| Formula | Symmetry | Method | Magnetic moment [μB/atom] |
|---|---|---|---|
| tetragonal Ti4CrN4 | I4/m | HSE03 | 0.16 |